## Ni5SnAs2, (001) surface slab, around 11 Å in thickness, indices relative to the ordered structure's axes, outermost As exchanged for Bi
DFT-PBEsol results
electronic density of states near the Fermi level (within about 0.2 eV): 0.626 states/eV per atom

## TaTi3C4 (Cmmm)
vdW-DF2 results
electronic density of states near the Fermi level (within about 0.4 eV): 0.251 states/eV per atom